DFT results

| Crystal | Case | Functional | Remark | Result |
|---|---|---|---|---|
| vitreous GeS2 | one CO2 molecule, bottleneck of one cell, d(center–nearest atom) = 2.52 Å in the unperturbed host, guest–host d_min = 2.88 Å for O···S | transition-state theory on r2SCAN+rVV10 | not checked against measurements; a learned potential made the glass; the barrier is only a lower bound for its path; uncertain by an order of magnitude or more; a real film may be far more permeable | log10 of that cell's dilute-gas permeability in mol/(m s Pa) at 200 °C -19.8; log10 of that cell's dilute-gas permeability in mol/(m s Pa) at 400 °C -18.4 |
| amorphous GeSe2 | one H2O molecule | transition-state theory on r2SCAN on r2SCAN+rVV10 geometries | not checked against measurements; a learned potential made the glass; may hold only below about 10^3 Pa; uncertain by an order of magnitude or more; a real film may be far more permeable; in some cells a lower path may be missing, or the top is approximate, as no saddle converged, or one of the path's saddles is unconfirmed, so the barrier may be too low | log10 P (P in mol m⁻¹ s⁻¹ Pa⁻¹, dilute gas, 25 °C, median of 5 cells) -19.2 |